Computed values

DFT-r2SCAN run on Hf0.5Zr0.5O2 (Pca2₁), epitaxial constraint: polar phase (101), biaxial strain +2%, orientation of lowest energy for this phase, 1 SQS, Hf16Zr16O64 (remark: not checked against measurements) finished: relative energy with respect to the ferroelectric Pca2_1 film = 0.0 meV per formula unit
DFT-r2SCAN run on Ti-substituted Pbca ZrO2 (antipolar orthorhombic), Ti/(all cations) = 12.5%, epitaxial constraint: polar phase (111), biaxial strain -2%, orientation of lowest energy for this phase, 1 SQS, Zr28Ti4O64 (remark: not checked against measurements) finished: relative energy with respect to the ferroelectric Pca2_1 film = -11.5 meV per formula unit
DFT-PBEsol run on polar orthorhombic (Pca21) ZrO2 with Al on 12.5% of the cation sites and compensating vacancies on 3.12% of the O sites, clamped to the polar phase's (111) plane at 0% biaxial strain, in its own lowest orientation, one quasi-random Zr28Al4O62 cell (remark: not checked against measurements; the polar phase is strongly distorted; the best-oriented polar phase is strongly distorted) finished: relative energy with respect to the ferroelectric Pca2_1 film = 0.0 meV per formula unit
DFT-PBEsol run on antipolar orthorhombic Pbca ZrO2, pinned to the (101) surface mesh of the polar phase at +2% biaxial strain, own lowest-energy film orientation (remark: not checked against measurements) finished: relative energy with respect to the ferroelectric Pca2_1 film = -2.7 meV per formula unit
DFT (LDA) run on HfO2 in the antipolar Pbca structure, dual-substituted on the cation sublattice with 6.25% La and 6.25% Ta, epitaxial constraint: polar phase (001), biaxial strain -2%, orientation of lowest energy for this phase, 1 SQS, Hf28La2Ta2O64 (remark: not checked against measurements) finished: relative energy with respect to the ferroelectric Pca2_1 film = -47.8 meV per formula unit
HSE06 on r2SCAN+rVV10 geometries run on monoclinic ZrO2, space group P21/c, doped with gallium (12.5% of cation sites) and containing 3.12% compensating oxygen vacancies, epitaxial constraint: polar phase (111), biaxial strain +2%, orientation of lowest energy for this phase, 1 SQS, Zr28Ga4O62 (remark: not checked against measurements; the polar phase is strongly distorted) finished: relative energy with respect to the ferroelectric Pca2_1 film = 14.9 meV per formula unit
HSE06 on r2SCAN+rVV10 geometries run on N-substituted t-phase HfO2 (space group P42/nmc), 3.12% of anion sites N, 1.56% of O sites vacant for charge compensation, epitaxially constrained to the polar phase's 0% biaxially strained (111) plane, in its own most stable orientation, Hf32O61N2 cell (remark: the same calculation in r2SCAN+rVV10 missed its lab check; the tetragonal cell is distorted, and is tetragonal only on average) finished: relative energy with respect to the ferroelectric Pca2_1 film = 51.1 meV per formula unit
r2SCAN+rVV10 run on antipolar orthorhombic (Pbca) HfO2 with Sn on 6.25% of the cation sites, clamped to the polar phase's (001) plane at -2% biaxial strain, in its own lowest orientation, one quasi-random Hf30Sn2O64 cell (remark: not checked against measurements) finished: relative energy with respect to the ferroelectric Pca2_1 film = -47.0 meV per formula unit
DFT-PBEsol run on Ba-doped tetragonal (P42/nmc) Hf0.5Zr0.5O2 with Ba on 3.12% of cation sites and compensating vacancies on 1.56% of O sites, epitaxial constraint: polar phase (001), biaxial strain 0%, orientation of lowest energy for this phase, 1 SQS, Zr16Hf15BaO63 (remark: the same calculation in r2SCAN+rVV10 missed its lab check; the tetragonal cell is distorted, and is tetragonal only on average) finished: relative energy with respect to the ferroelectric Pca2_1 film = 52.9 meV per formula unit
DFT (LDA) run on tin-doped Hf0.5Zr0.5O2, monoclinic P21/c polymorph, 6.25% cation-site doping, epitaxial constraint: polar phase (111), biaxial strain 0%, orientation of lowest energy for this phase, 1 SQS, Hf15Zr15Sn2O64 (remark: not checked against measurements; the monoclinic phase is strongly distorted) finished: relative energy with respect to the ferroelectric Pca2_1 film = 46.4 meV per formula unit
HSE06 on r2SCAN+rVV10 geometries run on antipolar o-HfO2 (Pbca) with 3.12% Mg cation substitution compensated by 1.56% vacancies on the O sublattice, epitaxial constraint: polar phase (001), biaxial strain +2%, orientation of lowest energy for this phase, 1 SQS, Hf31MgO63 (remark: not checked against measurements) finished: relative energy with respect to the ferroelectric Pca2_1 film = -14.5 meV per formula unit
r2SCAN+rVV10 run on monoclinic ZrO2, space group P21/c, doped with lanthanum (6.25% of cation sites) and containing 1.56% compensating oxygen vacancies, epitaxial constraint: polar phase (001), biaxial strain +2%, orientation of lowest energy for this phase, 1 SQS, Zr30La2O63 (remark: not checked against measurements) finished: relative energy with respect to the ferroelectric Pca2_1 film = -34.1 meV per formula unit